Computed values

Formula; Space group; Case; Method; Remark; Result; experimental value
zincblende zinc oxide; -; biaxial ε_∥ = +3%, (111) plane; PET-OMAD-S (machine-learned potential); -; "Tr(κ_L)/3 at 300 K 44.52 W/(m K); κ_L perpendicular to c at 300 K 46.97 W/(m K); lattice contribution to the c-axis thermal conductivity at 300 K 39.60 W/(m K); average lattice thermal conductivity of the isotopically pure crystal at 300 K 47.86 W/(m K)"; "unstrained ZnO (P63mc): thermal conductivity = 54 W/(m K) (single crystal, along c, 300 K); unstrained ZnO (wurtzite, P63mc): thermal conductivity = 60 W/(m K) (300 K), thermal conductivity = 60 W/(m K) (in the basal plane)"
rock-salt RbF; Fm-3m; at 3 GPa; PBE; -; bulk modulus K 39 GPa; RbF (Fm-3m) at ambient pressure: bulk modulus = 28 GPa (adiabatic)
niobium titanium nitride (NbTi3N4); Cmmm; -; PBEsol; -; "calculated density 6.317 g/cc; avg. NN distance r_NN 2.106 angstrom; a 6.027 angstrom; lattice constant b 8.494 angstrom; c lattice constant 3.005 angstrom; average distance from the Nb site to its 6 nearest neighbors 2.164 angstrom"; -
CHf2O; P-3m1; -; SevenNet-0 (machine-learned potential); -; lowest ω_opt(Γ) (< 0 if imaginary) 107.1 cm-1; -
ordered Na0.25Li1.75Se; P-43m; -; PBEsol; -; bulk modulus K 34 GPa; -
rocksalt lithium fluoride; -; uniaxial [001] strain of +1.5%, laterally clamped; PBEsol; doubtful; harmonic average of the effective mass of holes over crystal directions 2.253 m_0; -
CuPd3 intermetallic; Pm-3m; -; PBEsol; -; volume per atom 13.8 Å^3/atom; -
C; Fd-3m; at 4 GPa; HSE06@PBE; -; theoretical bandgap 5.31 eV; C (diamond, Fd-3m) at ambient pressure: band gap = 5.47 eV (300 K)